First-principles data

When a two-dimensional (2D) nanosheet of BiSbTe3 [P2/m, no. 10] (N = 2 layers) is calculated with SCAN, the calculated band gap is 0.47 eV. We ran DFT-PBE on neutral zinc on the cadmium site (Zn_Cd) in CdZnSSe [Pmm2, no. 25] (+0.75% biaxial strain in the (100) plane ({100} in the parent tetragonal cell), 32-atom supercell, referenced to the pure elements) (remark: doubtful: it includes the strain energy of another functional's geometry) and found that its defect formation energy is -0.41 eV.